Calculated properties

1. Ti₃Se₄ in P6₃/m: r²SCAN bulk modulus B 56 GPa
2. Hf4AlSi in I422: r2SCAN+rVV10 bulk modulus B 134 GPa
3. Nb6RhPd in Pm-3: r²SCAN bulk modulus B 204 GPa
4. RbW₂O₆ in Fd3̄m: PBEsol bulk modulus B 126 GPa